First-principles data

Formula  System  Theory  Remark  H-H distance in the transition state (breaking bond) [Å]  Magnitude of the transition state's imaginary frequency (rigid slab) [cm-1]  Net Bader charge on the adsorbate in the transition state [e]  Zero-point correction to the forward barrier [eV]
the reaction H2* → 2 H* on Al-terminated RuAl(100) precovered with 5.6 Cl per nm²  1.07 nm² cell  rev-vdW-DF2  the search may have missed a lower arrangement of the layer  1.11  1290  -0.55  -0.07
the reaction H2* → 2 H* on Ir(211) precovered with 9.1 O per nm²  1.09 nm² cell  rev-vdW-DF2  the layer has a lower arrangement that the search missed; the search may have missed a lower arrangement of the layer; the saddle is mainly another motion than the bond's breaking  0.77  187  0.04  0.00